DFT results

r2SCAN meta-GGA run on tetragonal Sc-Mg compound ScMg [#129] finished: resistivity times mean free path along worst axis = 38.5 ×10⁻¹⁶ Ω m², spin polarisation of current = -14 %
r2SCAN meta-GGA run on Au2GaAl6 [Immm] finished: electrons per atom (filled shells, Au 5d) = 9.5, band centre from the Fermi level (filled shells, Au 5d) = -6.64 eV, electrons per atom (filled shells, Ga 4s) = 1.0, band centre from the Fermi level (filled shells, Ga 4s) = -7.63 eV, electrons per atom (filled shells, Ga 4p) = 2.7, band centre from the Fermi level (filled shells, Ga 4p) = -3.89 eV